When La₃SiO₂N₃ (Fmm2, No. 42) is calculated with HSE06, the calculated Eg^dir is 2.53 eV, the ρ is 6.75 g/cm^3 and the decomposition energy (negative if stable) is 40 meV/atom.

We ran HSE06 on perovskite NaUO₃ and found that its calculated Eg^dir is 3.77 eV.

When wurtzite-stannite Cu₂CdSiS₄ is calculated with HSE06, the calculated Eg^dir is 2.38 eV. In experiments on it, the band gap is 2.45 eV (orthorhombic).

When Cd₂ZnS₃ (Imm2, No. 44) is calculated with HSE06, the calculated Eg^dir is 2.37 eV.

When Cd4TeSe3 (P-43m) is calculated with HSE06+D3, the calculated Eg^dir is 1.46 eV, the calculated Eg^SOC is 1.27 eV, the ρ is 5.81 g/cm^3 and the decomposition energy (negative if stable) is 12 meV/atom.

When Cd₃Te₂S (Imm2, No. 44) is calculated with HSE06, the calculated Eg^dir is 1.42 eV.

When SnSbSe (C2/m, No. 12) is calculated with HSE06, the calculated Eg^dir is 1.13 eV and the calculated Eg^SOC is 0.58 eV.

When Mn₃Se₂S₄ (Pbca, No. 61) is calculated with HSE06, the calculated Eg^dir is 2.09 eV, the ρ is 4.13 g/cm^3 and the decomposition energy (negative if stable) is 73 meV/atom.

We ran HSE06 on HgCdSeS (R3m, No. 160) and found that its calculated Eg^dir is 0.74 eV.

When Cu₅V₂O₁₀ (P1̄, No. 2) is calculated with r2SCAN+U, the calculated Eg^dir is 1.57 eV.

When rock-salt NaH is calculated with HSE06, the calculated Eg^dir is 5.84 eV.

We ran r2SCAN+U+rVV10 on knebelite (MnFeSiO₄) and found that its calculated Eg^dir is 2.47 eV.